Simulation summary

ordered Mg0.6Hg0.4S0.2Te0.8 (#160)
functional: HISS
electron effective mass: 0.13 mₑ

InGeS3 (P-31m)
functional: rev-vdW-DF2
electron effective mass: 0.17 mₑ

Cd5ZnS2Te4 (#8), +3% biaxial strain in the (001) plane, other dimensions held
functional: PBEsol
electron effective mass: 0.06 mₑ

C16H14IN3Te2 (P1)
functional: rVV10
electron effective mass: 3.15 mₑ

La2STeH2 (#164)
functional: MVS
electron effective mass: 0.40 mₑ

Cu2BiAlSe4 (#121)
functional: PBEsol
remark: doubtful: the gap is so narrow that the bands may be inverted
electron effective mass: 0.67 mₑ

O1-nickel(IV) oxide (#164)
functional: HSE06+D3
electron effective mass: 0.85 mₑ

Al6Se5S (#156), at 2 GPa
functional: rev-vdW-DF2
electron effective mass: 0.39 mₑ

SrYF5 (#71)
functional: PBEsol
electron effective mass: 0.62 mₑ

RbZnInCl6 (P312)
functional: PBEsol+D3
electron effective mass: 0.72 mₑ

AcLaTl2Te3Se (C2/m), +1% biaxial strain in the (001) plane
functional: HSE06
electron effective mass: 0.66 mₑ

orthorhombic strontium tin oxide (#62), +3.6% shear strain between [001] and [010]
functional: LDA
electron effective mass: 0.39 mₑ

PbCl2-type cadmium difluoride, +1% biaxial strain in the (010) plane
functional: r2SCAN
electron effective mass: 0.36 mₑ
observed: unstrained CdF2 (Fm-3m): electron mass 0.4 m_e

MgBe2Zn2S5 (#160), -2% biaxial strain in the (10-10) plane
functional: GAM
electron effective mass: 0.31 mₑ

NaB6C (Amm2), +3% biaxial strain in the (001) plane, other dimensions held
functional: PBEsol
electron effective mass: 0.36 mₑ

Ba2BO3Br (#150)
functional: PBEsol
electron effective mass: 0.50 mₑ